First-principles data

| Formula | Case | Theory | Remark | Quadrupole coupling C_Q of ⁷¹Ga [MHz] |
|---|---|---|---|---|
| amorphous indium-gallium oxide (3:1 In:Ga) | Ga atom (bonded to 5 O at 1.89 to 2.18 Å), defect-free, quenched sample 2 | HSE06 on r2SCAN geometries | such values missed their lab check; a learned potential made the glass | -7.3 |